RbBiSe2 in R-3m, rhombohedral by vdW-DF2 => wavenumber of the lowest-lying optical phonon at the Brillouin zone centre (negative if imaginary) 45.41 cm⁻¹
Ba3Lu4O9 in R3, +1.5% shear strain between [1-100] and [0001] by PBEsol => wavenumber of the lowest-lying optical phonon at the Brillouin zone centre (negative if imaginary) 32.84 cm⁻¹, average high-frequency dielectric constant 4.402, orientationally averaged refractive index in the long-wavelength limit 2.098
Lu2YAlO6 in R-3, rhombohedral by PBEsol => wavenumber of the lowest-lying optical phonon at the Brillouin zone centre (negative if imaginary) 118.1 cm⁻¹, average high-frequency dielectric constant 4.213, average lattice thermal conductivity at 300 K 8.312 W m-1 K-1, κL (⊥ c, 300 K) 9.498 W m-1 K-1, phonon thermal conductivity along the c-axis at 300 K 5.939 W m-1 K-1, mean κ_lat of the monoisotopic crystal at T = 300 K 8.313 W m-1 K-1
B19 TiPd in Pmma, orthorhombic by PBEsol => wavenumber of the lowest-lying optical phonon at the Brillouin zone centre (negative if imaginary) 78.18 cm⁻¹
MgHgZnSe3 in P3m1 by r²SCAN+D4 => wavenumber of the lowest-lying optical phonon at the Brillouin zone centre (negative if imaginary) 27.05 cm⁻¹
wurtzite BeO in P63mc, hexagonal, +1.8% [0001]/[1-100] shear strain by PBEsol => wavenumber of the lowest-lying optical phonon at the Brillouin zone centre (negative if imaginary) 323.4 cm⁻¹, average lattice thermal conductivity at 300 K 360.9 W m-1 K-1, κL (⊥ c, 300 K) 362.7 W m-1 K-1, phonon thermal conductivity along the c-axis at 300 K 357.1 W m-1 K-1, mean κ_lat of the monoisotopic crystal at T = 300 K 368.5 W m-1 K-1; vs measured: unstrained BeO (P63mc): thermal conductivity = 260 W/(m K) (ceramic, 293 K); unstrained BeO (bromellite, P63mc): thermal conductivity = 370 W/(m K) (in the basal plane); unstrained BeO (wurtzite, P63mc): thermal conductivity = 250 W/(m K) (ceramic)
LaFe2Al in R-3m, rhombohedral by PET-OMat-S (machine-learned potential) => wavenumber of the lowest-lying optical phonon at the Brillouin zone centre (negative if imaginary) 80.21 cm⁻¹
Li3BiSe3S in Cm by HSE06 => wavenumber of the lowest-lying optical phonon at the Brillouin zone centre (negative if imaginary) 59.19 cm⁻¹
In2AlGaSe4 in I-42m by HISS => wavenumber of the lowest-lying optical phonon at the Brillouin zone centre (negative if imaginary) -46.20 cm⁻¹
Hg2CdSeTe2 in Imm2, orthorhombic, under an applied pressure of 3 GPa by Stillinger-Weber (force field) => wavenumber of the lowest-lying optical phonon at the Brillouin zone centre (negative if imaginary) 46.98 cm⁻¹
Ta2Se3 in P21/m, monoclinic, -2.4% isotropic strain within the (100) plane by PBEsol => wavenumber of the lowest-lying optical phonon at the Brillouin zone centre (negative if imaginary) 83.14 cm⁻¹
Sr4Te3 in R-3m, rhombohedral, ε_[11-20] = +1%, uniaxial by PBEsol => wavenumber of the lowest-lying optical phonon at the Brillouin zone centre (negative if imaginary) 38.18 cm⁻¹